Simulation summary

[r2SCAN meta-GGA] triclinic GaAu6Pd2 (space group P-1): mean imaginary part of the interband dielectric function from 800 to 2500 nm = 21